Sc$_{8}$SiC$_{5}$ [I-4]
functional: r²SCAN
calculated bandgap: 0.00 eV